Computed values

According to the study of a defect (r²SCAN+rVV10, against HSE06's band edges), interstitial hydrogen (Hᵢ) in RbBa₂Bi₅ [Cmc2₁] has an energy of formation of the defect with the Fermi energy at the gap centre, in the growth limit that favours it of 1.33 eV. According to the study of a defect (r²SCAN, against HSE06's band edges, with one trapped carrier's self-interaction removed), interstitial Cu in MgZrO3 [R3c] has an energy of formation of the defect with the Fermi energy at the gap centre, in the growth limit that favours it of 2.75 eV and a mid-gap formation enthalpy ΔHf of the Cu interstitial (Δμ_Cu = 0 relative to the element) of 2.75 eV. At the the study of a defect (r²SCAN+rVV10, against HSE06's band edges) level, lead substituting for bismuth (Pb_Bi) in BiCoC₃O₃ [I4₁/amd] shows an energy of formation of the defect with the Fermi energy at the gap centre, in the growth limit that favours it of 0.61 eV. According to the study of a defect (r²SCAN, against HSE06's band edges), silver substituting for zinc (Ag_Zn) in BeZnGe₂As₄ [I4̄2m] has an energy of formation of the defect with the Fermi energy at the gap centre, in the growth limit that favours it of 1.12 eV. According to the study of a defect (r²SCAN+rVV10, against HSE06's band edges), interstitial Be in MgCd2Te3 [Cc] has an energy of formation of the defect with the Fermi energy at the gap centre, in the growth limit that favours it of 1.87 eV and an interstitial E_f at EF = Eg/2 (elemental chemical potential) of 1.87 eV. At the the study of a defect (r²SCAN, against HSE06's band edges, with one trapped carrier's self-interaction removed) level, interstitial carbon (Cᵢ) in LaY₃O₆ [Ia3̄] shows an energy of formation of the defect with the Fermi energy at the gap centre, in the growth limit that favours it of 4.13 eV and an interstitial E_f at EF = Eg/2 (elemental chemical potential) of 4.13 eV. According to the study of a defect (r²SCAN, against HSE06's band edges), interstitial nickel (Niᵢ) in zirconium titanate [P2₁2₁2] has an energy of formation of the defect with the Fermi energy at the gap centre, in the growth limit that favours it of -1.09 eV and a mid-gap formation enthalpy ΔHf of the Ni interstitial (Δμ_Ni = 0 relative to the element) of -1.09 eV. According to the study of a defect (r²SCAN+rVV10, against HSE06's band edges), interstitial Zn in TiS3 [P21/m] has an energy of formation of the defect with the Fermi energy at the gap centre, in the growth limit that favours it of 1.99 eV and an interstitial E_f at EF = Eg/2 (elemental chemical potential) of 0.14 eV.